Calculated properties

At the HSE06 level, the (Mg_{C}–Sn_{C}) defect complex in carbon (C) (No. 227) (charge +1, spin 1/2, about Cs symmetry, nucleus: C with 3 C at 1.49 to 1.61 Å, 1 Mg at 1.85 Å and 1 Sn at 2.31 Å, 3.09 Å from the atom with the most spin) shows an isotropic ¹³C hyperfine coupling constant of -11.7 MHz, a dipolar ¹³C hyperfine coupling constant T (A∥ = a_iso + 2T) of -1.63 MHz, a spin density integrated over the atom's Voronoi cell of -0.013 electrons, an atomic s spin population ρ_s (PAW sphere) of -0.002 electrons and a site-projected net spin of p character (PAW sphere) of -0.008 electrons.